Computed values

AM05 gives NiCu3Al (I4mm) a N(E) within ~0.2 eV of EF of 0.437 states/eV per atom. GGA-PBEsol gives an atomically thin sheet of copper dichloride a N(E) within ~0.2 eV of EF of 0.945 states/eV per atom. GGA-PBEsol predicts that MnFe3PtNi3 (Imm2) has a N(E) within ~0.2 eV of EF of 0.980 states/eV per atom, a spin polarization around the Fermi energy of -3.66 % and a maximum local spin moment of 2.690 Bohr magnetons. rMS-RPBEl predicts that trigonal Hf₂TaS₅Te (P3m1, #156) (+1.6% equibiaxial strain in (0001), other strain components zero) has a N(E) within ~0.2 eV of EF of 0.371 states/eV per atom. GGA-PBEsol predicts that monoclinic Au₂In (C2/m, #12) has a N(E) within ~0.2 eV of EF of 0.268 states/eV per atom. r²SCAN gives tetragonal VAu (P4/mmm, #123) a N(E) within ~0.2 eV of EF of 1.235 states/eV per atom, an average vF of 3.447 10⁵ m/s, a Voigt–Reuss–Hill shear modulus of 57.28 GPa, a polycrystalline Young's modulus (Hill) of 156.3 GPa, an elastic tensor component C11 of 255.6 GPa and an elastic tensor component C13 of 183.8 GPa. MGGAC gives cubic RuPtP (F4̄3m, #216) (+0.5% (110) biaxial strain) a N(E) within ~0.2 eV of EF of 0.326 states/eV per atom and an average vF of 8.788 10⁵ m/s. optPBE-vdW gives trigonal Pt₂NiAgAl₆ (P3m1, #156) a N(E) within ~0.2 eV of EF of 0.202 states/eV per atom.